clean cobalt (0001) surface, ordered monolayer of the sulfonic acid C6H6O3S (R-SO3H → RSO3* + ½ H2, R = phenyl); r²SCAN+rVV10 on rev-vdW-DF2 geometries (remark: this kind of calculation missed its lab check); molecular areal density of lowest energy per molecule (candidates 3.17, 3.81 and 4.76) 4.76 molecules/nm²
beta-silicon nitride in P6₃/m, #176, point defect Os_Si, charge +1, spin 1/2, about Cs symmetry, nucleus: Si with 4 N at 1.73 Å, 5.36 Å from the atom with the most spin, mean of 2 alike; r²SCAN on HSE06 geometries (remark: the isotropic part lacks core polarization); ²⁹Si Fermi contact term -3.05 MHz; anisotropic ²⁹Si hyperfine constant b (A∥ = a + 2b) -0.38 MHz
Ge at the Ir Σ11 (113) symmetric tilt GB with [11̄0] tilt axis (fcc), most stable site, solute coverage of 1 atom per 0.86 nm²; DFT-r2SCAN; closest Ge-Ir separation at the solute atom 2.49 Å; atoms-in-molecules (AIM) charge of the Ge solute atom 0.71 e; Voronoi volume of the Ge solute 14.6 Å^3
bare AlN(112̄0), reaction AsH3(g) → AsH2* + H* (dissociative adsorption; AsH2 goes to the Al atom and H to the N atom) at two bonded surface atoms (bare Al and bare N), cell area 1.07 nm²; r²SCAN+rVV10 (remark: its k-points omit Γ, so the gap may be too wide); highest occupied level of the slab relative to the vacuum level before the reaction -6.06 eV; slab LUMO energy relative to vacuum before the reaction step -2.03 eV
Mo₃Al in Pm3̄n, #223, point defect Co_Al, element-rich limits at μi = μi(pure element) or where a vacancy formation energy reaches zero, other compounds neglected; PBEsol on r²SCAN geometries (remark: not checked against measurements); heat of solution of bulk cobalt at the Mo-rich limit 0.50 eV; heat of solution of bulk cobalt at the Al-rich limit 1.45 eV
amorphous InGaZnO4 with 6.9 OH per nm², band of the Si-O stretch of O bonded to Ga and Si (mixed with the Si-O stretch of OH bonded to Si; one mode per cell) at the reacting site after the step O-Si(SiCl3)Cl2* + H2O → O-Si(SiCl3)Cl(OH)* + HCl (earlier: Si2Cl6 binds at O-H and loses Cl as HCl; SiCl3 = trichlorosilyl), 1.2 nm² cell; r²SCAN+rVV10 (remark: one small patch, and a learned potential made the glass; the product may have lower forms); average length of the stretching bonds 1.599 Å; k∥ (Cartesian, interatomic, along the bond) 31.5 eV/Å²; contribution of the assigned motion to the band 65 %
amorphous In-Ga-Zn-O (In:Ga:Zn = 10:1:1), O atom (bonded to 4 In; 2.46 Å from the defect) at an O vacancy holding one H (charge +1; as H on metal; the missing O was bonded to 3 In and 1 Zn; nearest metals In at 2.2 Å, In at 2.3 Å, Zn at 2.7 Å, In at 2.7 Å and Zn at 3.6 Å); HSE06 on r²SCAN geometries (remark: such values missed their lab check; a learned potential made the glass; the sign means little, as η is near 1); nuclear quadrupole coupling constant C_Q of ¹⁷O -3.09 MHz
alpha-aluminum oxide, point defect Ta_Al, charge -1, spin 3/2, about C3 symmetry, nucleus: Al with 6 O at 1.87 to 1.99 Å, 2.69 Å from the atom with the most spin; DFT-HSE06; aluminum-27 nuclear quadrupole coupling eQV_zz/h 1.83 MHz; quadrupolar asymmetry parameter ηQ 0.00; net spin within the atom's Voronoi cell 0.020 electrons; site-projected net spin of s character (PAW sphere) -0.001 electrons; PAW-sphere p spin population of the atom 0.002 electrons; integrated d spin density inside the atomic PAW sphere 0.005 electrons